Within DFT (r2SCAN), a (112̄0)-oriented KCu₃Zr₂O₆ surface in #193 is found to have a surface energy σ of 0.69 J/m².